HfTiSi2O8 in C222, -2.25% uniaxial strain along [010], other dimensions held by hybrid DFT (HSE06) => calculated energy gap 4.1 eV